DFT results

Task: estimate the ωB97M-V//ωB97X-D3(BJ) result for an intermediate of the gas-phase oxidative addition Ru(chd)(CO)2 + HCl → RuH(chd)Cl(CO)2 (singlet, with both the old and the new bonds; chd: 1,3-cyclohexadiene) (remark: not checked against measurements).
Answer: enthalpy at 298 K relative to the separated reactants -32.3 kJ/mol

Task: estimate the ωB97M-V//ωB97X-D3(BJ) result for the product complex of the gas-phase reaction HCl + Si(OH)3(Si(OH)3) → SiH(OH)3 + SiCl(OH)3 (singlet; second reactant: a molecular model of an oxygen vacancy, which is an Si-Si bond; surface modeled: silica) (remark: not checked against measurements).
Answer: enthalpy at 298 K relative to the separated reactants -167.8 kJ/mol